According to SevenNet-0 (machine-learned potential), Ag3HfF7 (Cm) (-2.4% uniaxial strain along [100]) has an energy relative to the unstrained structure of 0.888 meV atom⁻¹ and a σ_uniaxial (tensile > 0) of -0.742 GPa.